DFT results

non-crystalline SiO2 with 4.1 surface OH groups per square nanometer, reaction [C2H3O2]* + MoF6 → F* + [C2H3O2]MoF5 at a full inhibitor layer of acetic acid (bound by AcOH + OH* → C2H3O2* + H2O; 3.4 per nm²), 1.45 nm² of surface per supercell
functional: r2SCAN+rVV10
remark: an unconfirmed saddle; one patch of a glass that a learned potential made; the slab has a lower form
Bader charge on the reacting Si atom in the transition state: 3.36 e
Bader charge on the reacting O atom in the transition state: -1.16 e
Bader charge on the reacting Mo atom in the transition state: 3.15 e
Bader charge on the reacting F atom in the transition state: -0.80 e